Computed values

orthorhombic Mg3Y6Cu2Ni intermetallic in Cmmm
functional: WC
remark: doubtful: it includes the strain energy of another functional's geometry
formation energy referenced to the P4/mmm phases of MgY2Cu and MgY2Ni: -4.399 meV per atom